Zr3S5Se [P3m1] was studied in SevenNet-l3i5 (machine-learned potential) (remark: doubtful: it includes the strain energy of another functional's geometry), where its formation energy per atom equals -1.3 eV atom⁻¹.